r2SCAN run on tetragonal Al5Co2Ta (space group I4/mmm), at 6 GPa finished: elastic constant C33 = 302.1 GPa, elastic constant C44 = 140.4 GPa, VRH Poisson's ratio = 0.217, longitudinal wave speed c_L in a polycrystal = 7.206 km/s, polycrystalline shear wave velocity = 4.334 km/s, Debye temperature Θ_D from the average sound velocity = 606.5 K